DFT results

compound  space group  case  functional  remark  result
B2Al4N3As3  P3m1  -  DFT-r2SCAN  -  ΔHf -0.34 eV atom⁻¹
Ta₂GaC MAX phase  P6₃/mmc  -1.2% (0001) biaxial strain  DFT-PBEsol  without LO-TO splitting  maximum zone-center phonon frequency (no LO-TO splitting) 696 1/cm
Ge₃S₂Se  Immm  -  DFT-r2SCAN  -  volume per atom 20.5 Å3/atom
LiCuGa₂Se₄  I4̄  ε = +1.5% along [110], all other strain components zero  DFT-r2SCAN  without LO-TO splitting  maximum zone-center phonon frequency (no LO-TO splitting) 353 1/cm
ScTa₂Ga₄  I4/mmm  -  SCAN+rVV10  -  electronic density of states near the Fermi level (within about 0.2 eV) 0.353 states/eV per atom
CrSi₂ (chromium disilicide)  I4/mmm  -  LAK  -  electronic density of states near the Fermi level (within about 0.2 eV) 0.053 states/eV per atom
CrCdAlF₆  P312  -  r2SCAN+rVV10  doubtful: it relaxed to a cell whose proportions differ from the given one's by over 8%  theoretical Eg 1.52 eV
Al₂BP₃  P3m1  -1% (0001) biaxial strain  DFT-PBEsol  -  theoretical Eg 0.69 eV
Ta₂NbWSe₆  R3  -  DFT-r2SCAN  doubtful: it relaxed to a cell whose proportions differ from the given one's by over 8%; without LO-TO splitting  maximum zone-center phonon frequency (no LO-TO splitting) 257 1/cm
Pb2CdS3  Immm  +4.5% biaxial strain in the (001) plane  DFT-r2SCAN  -  lattice parameter a 4.237 Å; length of lattice vector b 6.161 Å; cell length c 11.92 Å; crystal density 6.647 g cm⁻³; ⟨dNN⟩ 2.833 Å; smallest first-neighbour distance of cadmium 2.763 Å
Au₃Cu  I4/mmm  -  DFT-r2SCAN  -  lowest zone-center optical phonon frequency (negative if imaginary) 72.42 1/cm
NbIrSi  F4̄3m  -  DFT-PBEsol  without LO-TO splitting  maximum zone-center phonon frequency (no LO-TO splitting) 288 1/cm